DFT results

According to TPSS, tetragonal Co<sub>3</sub>Pt<sub>2</sub>Si<sub>10</sub> [I4/mmm, no. 139] has a mean density of states in a window of roughly ±0.4 eV centred on E<sub>F</sub> of 0.231 states/eV per atom.

At the r²SCAN level, In10GaSn [C2] (-1.2% biaxial strain in the (001) plane) shows a mean density of states in a window of roughly ±0.4 eV centred on E<sub>F</sub> of 0.443 states/eV per atom.

At the vdW-DF2 level, orthorhombic Fe<sub>3</sub>Co<sub>4</sub>PtPd<sub>4</sub> [Pmm2, no. 25] (-0.75% (010) biaxial strain) shows a mean density of states in a window of roughly ±0.4 eV centred on E<sub>F</sub> of 0.788 states/eV per atom, a spin polarization near the Fermi level of -59.97 % and a largest local magnetic moment (spin contribution) of 2.929 μ_B.

At the optB88-vdW level, monoclinic TaWSe<sub>4</sub> [C2/m, no. 12] (-1.5% (100) biaxial strain) (remark: doubtful) shows a mean density of states in a window of roughly ±0.4 eV centred on E<sub>F</sub> of 0.460 states/eV per atom.

At the PW91 level, cubic Ba<sub>4</sub>Bi<sub>3</sub> [I-43d, no. 220] (-1.5% (111) biaxial strain) (remark: doubtful) shows a mean density of states in a window of roughly ±0.4 eV centred on E<sub>F</sub> of 0.602 states/eV per atom.

At the r²SCAN level, tetragonal MoFe<sub>2</sub>Al [I4/mmm, no. 139] shows a mean density of states in a window of roughly ±0.4 eV centred on E<sub>F</sub> of 0.518 states/eV per atom and a largest local magnetic moment (spin contribution) of 1.901 μ_B.

According to rev-vdW-DF2, tetragonal Hf<sub>3</sub>Nb<sub>3</sub>CN<sub>5</sub> [P4mm, no. 99] has a mean density of states in a window of roughly ±0.4 eV centred on E<sub>F</sub> of 0.384 states/eV per atom.

According to GGA-PBEsol, monoclinic TiVO<sub>4</sub> [Pc, no. 7] (uniaxial strain ∥ [010]: -2.25%) has a mean density of states in a window of roughly ±0.4 eV centred on E<sub>F</sub> of 0.377 states/eV per atom, a spin polarization near the Fermi level of 82.84 %, a largest local magnetic moment (spin contribution) of 0.715 μ_B, a strain energy per atom of 2.212 meV/atom and a uniaxial stress (+ tensile, − compressive) of -3.045 GPa.

At the GGA-PBE level, Zr3NbN4 [P4/mmm] shows a mean density of states in a window of roughly ±0.4 eV centred on E<sub>F</sub> of 0.393 states/eV per atom.

According to GGA-PBE, Li2Au3H6 [C2/m] has a mean density of states in a window of roughly ±0.4 eV centred on E<sub>F</sub> of 0.102 states/eV per atom.

At the LDA level, klockmannite CuSe [P6<sub>3</sub>/mmc, no. 194] shows a mean density of states in a window of roughly ±0.4 eV centred on E<sub>F</sub> of 0.331 states/eV per atom.

At the PBE+D3(BJ) level, Mo3ReS8 [P-6m2] (+3% biaxial strain in the (0001) plane) (remark: doubtful) shows a mean density of states in a window of roughly ±0.4 eV centred on E<sub>F</sub> of 0.256 states/eV per atom and a spin polarization near the Fermi level of 17.95 %.

According to r²SCAN, trigonal Al<sub>3</sub>NAsSb [P3m1, no. 156] (in the Ga<sub>3</sub>NAsSb lattice) has a mean density of states in a window of roughly ±0.4 eV centred on E<sub>F</sub> of 0.114 states/eV per atom.

At the PBE+rVV10L level, HfTa3O8 [Pmmm] (-4.5% uniaxial strain along [010]) shows a mean density of states in a window of roughly ±0.4 eV centred on E<sub>F</sub> of 0.442 states/eV per atom.

According to GGA-PBE, monoclinic YPd<sub>3</sub>N<sub>2</sub>I<sub>2</sub> [Cc, no. 9] (-3% (001) biaxial strain) has a mean density of states in a window of roughly ±0.4 eV centred on E<sub>F</sub> of 0.425 states/eV per atom, a strain energy per atom of 8.342 meV/atom and a mean in-plane normal stress in the tension-positive convention of -1.975 GPa.

At the TPSS level, Pt4S3Se3Te2 [Pm] shows a mean density of states in a window of roughly ±0.4 eV centred on E<sub>F</sub> of 0.235 states/eV per atom.

According to GGA-PBEsol, trigonal Ti<sub>3</sub>Nb<sub>3</sub>Al<sub>2</sub>C<sub>4</sub> [P3m1, no. 156] has a mean density of states in a window of roughly ±0.4 eV centred on E<sub>F</sub> of 0.333 states/eV per atom.

According to GGA-PBEsol, Hf3TiNb2N6 [C2/m] has a mean density of states in a window of roughly ±0.4 eV centred on E<sub>F</sub> of 0.358 states/eV per atom.

According to r²SCAN, Ruddlesden–Popper Sr<sub>3</sub>Co<sub>2</sub>O<sub>5</sub>Cl<sub>2</sub> (uniaxial strain ∥ [110]: -1.5%) has a mean density of states in a window of roughly ±0.4 eV centred on E<sub>F</sub> of 0.418 states/eV per atom and a spin polarization near the Fermi level of -58.23 %.

At the GGA-PBE level, monoclinic FeCl<sub>2</sub> [C2/m, no. 12] (in the MnCl<sub>2</sub> lattice) (remark: doubtful) shows a mean density of states in a window of roughly ±0.4 eV centred on E<sub>F</sub> of 0.943 states/eV per atom.

According to LDA, orthorhombic Ni<sub>4</sub>SiGe<sub>3</sub> [Pmn2<sub>1</sub>, no. 31] (uniaxial strain ∥ [001]: +3%) has a mean density of states in a window of roughly ±0.4 eV centred on E<sub>F</sub> of 0.316 states/eV per atom and a uniaxial stress (+ tensile, − compressive) of 3.825 GPa.

At the GGA-PBE level, orthorhombic HfRu<sub>2</sub>IrO<sub>8</sub> [Pmmm, no. 47] ((100) biaxial strain, ε<sub>∥</sub> = +4.5%, ε<sub>⊥</sub> = 0) shows a mean density of states in a window of roughly ±0.4 eV centred on E<sub>F</sub> of 0.664 states/eV per atom, a strain energy per atom of 61.34 meV/atom and a mean in-plane normal stress in the tension-positive convention of 17.38 GPa.

According to GGA-PBEsol, Hf2ZrVO8 [Cmmm] has a mean density of states in a window of roughly ±0.4 eV centred on E<sub>F</sub> of 0.311 states/eV per atom, a spin polarization near the Fermi level of 98.80 % and a largest local magnetic moment (spin contribution) of 0.806 μ_B.

At the LDA level, Zr2WMoS8 [Pm] (+1% biaxial strain in the (001) plane) shows a mean density of states in a window of roughly ±0.4 eV centred on E<sub>F</sub> of 0.576 states/eV per atom.